Calculated properties

* Sn4Se5S3 (Cm), 2D form, 2-layer: r²SCAN+D3(BJ) reciprocal of the direction-averaged inverse hole effective mass 0.419 m_0
* ZrSn2Se5S, 2D form: rSCAN reciprocal of the direction-averaged inverse hole effective mass 0.341 m_0
* Mo2SSe3 (Cm), 2D form, 2-layer: optB88-vdW reciprocal of the direction-averaged inverse hole effective mass 1.215 m_0
* BaSrSn2O4 (P21): GGA-PBEsol (remark: doubtful) reciprocal of the direction-averaged inverse hole effective mass 0.993 m_0
* Y3TlZnAs4 (P-43m): GGA-PBE reciprocal of the direction-averaged inverse hole effective mass 0.779 m_0
* Na4SiGeSO5 (Cm): GGA-PBE (remark: doubtful) reciprocal of the direction-averaged inverse hole effective mass 4.257 m_0
* LaY5Nb2O14 (C2/m): GGA-PBEsol reciprocal of the direction-averaged inverse hole effective mass 1.972 m_0
* Ge4SnSiN8 (Pm): GGA-PBEsol (remark: doubtful) reciprocal of the direction-averaged inverse hole effective mass 4.740 m_0
* Ga5AlAs6 (C222): r²SCAN reciprocal of the direction-averaged inverse hole effective mass 0.145 m_0
* InGaSeTe (R3m), 2D form, number of layers: 1: PBE+D3 reciprocal of the direction-averaged inverse hole effective mass 0.202 m_0
* La4HfZr3O14 (R-3m): revPBE (remark: doubtful) reciprocal of the direction-averaged inverse hole effective mass 0.805 m_0
* GaAl3B2As4P2 (Cm): GGA-PBE reciprocal of the direction-averaged inverse hole effective mass 0.257 m_0, mixing enthalpy with respect to Cm GaAl3B2P6 and Cm GaAl3B2As6 6.296 meV/atom
* Al2PAs (R3m): GGA-PBEsol reciprocal of the direction-averaged inverse hole effective mass 0.277 m_0, GH 42.28 GPa, isotropic Young's modulus in the Voigt–Reuss–Hill (VRH) scheme 107.7 GPa, elastic stiffness c11 143.8 GPa, elastic stiffness c12 51.38 GPa
* Cs2PbSnI4Br2 (Pmmm): r²SCAN reciprocal of the direction-averaged inverse hole effective mass 0.070 m_0
* CdI2-type tin diselenide, 2D form, 4-layer: r²SCAN reciprocal of the direction-averaged inverse hole effective mass 1.114 m_0
* HfZrCl8 (P2): r²SCAN (remark: doubtful) reciprocal of the direction-averaged inverse hole effective mass 1.879 m_0
* LuIn3Al4O12 (R3): mBJ (remark: doubtful) reciprocal of the direction-averaged inverse hole effective mass 3.313 m_0
* bismuth telluroiodide (P3m1), 2D form, 2-layer: PBE+D3(BJ) reciprocal of the direction-averaged inverse hole effective mass 0.753 m_0
* HfPtS2Se2 (Pm): optB88-vdW reciprocal of the direction-averaged inverse hole effective mass 0.839 m_0, GH 22.15 GPa, isotropic Young's modulus in the Voigt–Reuss–Hill (VRH) scheme 56.06 GPa, νH 0.266
* SeS2 (C2): PBE+D4 reciprocal of the direction-averaged inverse hole effective mass 0.399 m_0
* CdSnSiGeO7 (P1): PBE+D3 (remark: doubtful) reciprocal of the direction-averaged inverse hole effective mass 2.864 m_0
* ScPb2NbO6 (Amm2): GGA-PBEsol reciprocal of the direction-averaged inverse hole effective mass 0.570 m_0
* InGaSe2 (R3m), 2D form, 4-layer: LDA reciprocal of the direction-averaged inverse hole effective mass 1.205 m_0
* Li6VPO8 (Pm): GGA-PBEsol (remark: doubtful) reciprocal of the direction-averaged inverse hole effective mass 3.039 m_0
* Sn2SeS3 (P1): GGA-PBEsol reciprocal of the direction-averaged inverse hole effective mass 0.512 m_0, mixing enthalpy with respect to I-42d SnS2 and I-42d SnSe2 1.419 meV/atom
* Hf4TiS10 (C2/m), 2D form, number of layers: 1: LDA reciprocal of the direction-averaged inverse hole effective mass 0.215 m_0
* GeLu2TiO6 (R3): RPBE reciprocal of the direction-averaged inverse hole effective mass 1.392 m_0
* Sn2ZrPtS4Se4, 2D form: GGA-PBE reciprocal of the direction-averaged inverse hole effective mass 0.424 m_0
* BeZn2S3 (P3m1): rSCAN reciprocal of the direction-averaged inverse hole effective mass 0.463 m_0
* Ga2TeSe (R3m), 2D form, number of layers: 1: revPBE+D3(BJ) reciprocal of the direction-averaged inverse hole effective mass 0.195 m_0
* ScGeBiTe4 (R3m): rev-vdW-DF2 reciprocal of the direction-averaged inverse hole effective mass 0.244 m_0
* Cs2Pb2Cl3Br3 (Amm2): LDA reciprocal of the direction-averaged inverse hole effective mass 0.253 m_0